DFT results

Formula & Space group & Case & Functional & Result \\
\hline
Ta3Al3C & Fd-3m & - & r2SCAN & Wulff-shape surface energy Σγ_hkl A_hkl/ΣA_hkl 2.19 J/m2; percentage area of the main crystallographic form in the equilibrium habit 44 %; degree of flatness of the equilibrium particle shape 1; elongation of the equilibrium crystal shape 1; ECS sphericity 0.96; ΔEf (5 nm particle) -0.215 eV atom⁻¹ \\
CsNi₂₀Sn₄Te₈ & Cmmm & - & r²SCAN+rVV10 & Wulff-shape surface energy Σγ_hkl A_hkl/ΣA_hkl 0.38 J/m2; percentage area of the main crystallographic form in the equilibrium habit 75 %; degree of flatness of the equilibrium particle shape 5.91; elongation of the equilibrium crystal shape 1; ECS sphericity 0.58; ΔEf (5 nm particle) -0.139 eV atom⁻¹ \\
Ti₃Cd₂B₄ & P3̄m1 & face: (0 0 1) & r²SCAN+rVV10 & Wulff-shape surface energy Σγ_hkl A_hkl/ΣA_hkl 1.93 J/m2; percentage area of the main crystallographic form in the equilibrium habit 43 %; degree of flatness of the equilibrium particle shape 2.05; elongation of the equilibrium crystal shape 1; ECS sphericity 0.86; ΔEf (5 nm particle) -0.564 eV atom⁻¹ \\
CaN₄ & Cmmm & - & r2SCAN & Wulff-shape surface energy Σγ_hkl A_hkl/ΣA_hkl 0.26 J/m2; percentage area of the main crystallographic form in the equilibrium habit 41 %; degree of flatness of the equilibrium particle shape 1.22; elongation of the equilibrium crystal shape 1.27; ΔEf (5 nm particle) -0.290 eV atom⁻¹ \\
strontium subnitride & R3̄m & - & r²SCAN+rVV10 & Wulff-shape surface energy Σγ_hkl A_hkl/ΣA_hkl 0.55 J/m2; percentage area of the main crystallographic form in the equilibrium habit 30 %; degree of flatness of the equilibrium particle shape 1.31; elongation of the equilibrium crystal shape 1; ΔEf (5 nm particle) -0.591 eV atom⁻¹ \\
Pd₂₉Se₄ & P4̄2m & - & r²SCAN+rVV10 & Wulff-shape surface energy Σγ_hkl A_hkl/ΣA_hkl 1.10 J/m2; percentage area of the main crystallographic form in the equilibrium habit 46 %; degree of flatness of the equilibrium particle shape 2.42; elongation of the equilibrium crystal shape 1; ECS sphericity 0.82; ΔEf (5 nm particle) 0.095 eV atom⁻¹ \\
Zr₂Se & Pnnm & - & r²SCAN+rVV10 & Wulff-shape surface energy Σγ_hkl A_hkl/ΣA_hkl 1.63 J/m2; percentage area of the main crystallographic form in the equilibrium habit 17 %; degree of flatness of the equilibrium particle shape 1.09; elongation of the equilibrium crystal shape 1.09; ECS sphericity 0.95; ΔEf (5 nm particle) -0.834 eV atom⁻¹ \\
Li2Sc2Hf2N5 & P-3m1 & - & r2SCAN & Wulff-shape surface energy Σγ_hkl A_hkl/ΣA_hkl 0.79 J/m2; percentage area of the main crystallographic form in the equilibrium habit 60 %; degree of flatness of the equilibrium particle shape 3.58; elongation of the equilibrium crystal shape 1; ECS sphericity 0.66; ΔEf (5 nm particle) -1.687 eV atom⁻¹ \\